[r²SCAN+rVV10] Ag(111) + 3.5 H/nm² (adsorbed on the bare surface), 0.86 nm² surface cell (remark: from a provisional projection): mean H-Ag ICOHP (added H bonded to 3 Ag, in an fcc hollow) = -1.20 eV, mean H-Ag bond order ICOBI (added H bonded to 3 Ag, in an fcc hollow) = 0.18